First-principles data

NH3-assisted hydrolysis of the Si–N bond in the silicon nitride cluster model Si(NHSiH3)2F-NHSiH3 in aqueous solution, microsolvated by 3 extra waters, 1 mol/L etchant, associative route by ωB97M-V/C-PCM//B3LYP-D4 (remark: this method missed its lab check; the change with temperature is unreliable; a lower path may exist; ωB97M-V's Si-N barriers are far below those from measured etch rates) -> log10 of the Eyring rate per bond in s⁻¹ (80 °C, 1 mol/L of etchant) 2.7
hydroxylated monoclinic HfO2(-111), with 2.3 terminal OH and 2.3 bridging OH per nm², C atom (in C5MoO5; bonded to O and Mo; C-O 1.15 Å, C-Mo 1.97 Å) of the adsorbed product of the step Mo(CO)6 → Mo(CO)5* + CO, coverage 0.76 per nm² by r2SCAN on r2SCAN+rVV10 geometries (remark: the product may have lower forms) -> Bader charge of C (ground state) 0.85 e, Bader charge of C (with the core hole, counting its charge) 0.29 e, adsorbate's gain of Bader electrons with the core hole (which overstates the charge transfer) 0.15
gas-phase abstraction from Zn(C2H5)2 by CH3 to form Zn(CH3CH)(C2H5) and CH4 by ωB97X-D3(BJ) -> Hirshfeld charge on the Zn in the first product 0.45 e, C-H distance (new bond in the second product) 1.10 Å, C-H Mayer bond order (new bond in the second product) 1.00, Hirshfeld charge on the C in the second product -0.17 e
chlorine-terminated Si(001)-2×1 surface, reaction SiCl2(g) + Cl* → SiCl3* (insertion in a surface bond) at a surface Ge atom next to Si, surface supercell of 2.36 nm² by ωB97M-V//r2SCAN+rVV10 (remark: not checked against measurements) -> adsorption energy before reaction (negative if bound) -0.34 eV, reaction energy (from the separated reactants to the product) -1.91 eV